Computed values

N_C at the C core of the vacancy-type Frank partial dislocation in hexagonal SiC (silicon carbide) [P63mc, hexagonal] (polytype 4H, Burgers vector b = 1/4[0001], line sense ⟨11-20⟩, fault lying in (0001), best core structure located, defects 12.3 Å apart along the core) was studied in HSE06 on r2SCAN geometries (remark: not checked against measurements), where its equilibrium charge state q at the dislocation core for E_F = E_VBM + E_g/2 equals 1 e and its thermodynamically stable defect charge state in bulk, midgap Fermi level equals 1 e.